Crystal; Symmetry; System; Functional; Energy relative to the unstrained cell [meV/atom]; Shear stress [GPa]
Cu7Ge; Fm-3m, cubic; +1.5% shear strain between [110] and [001]; GFN1-xTB (tight binding); 0.290; 0.392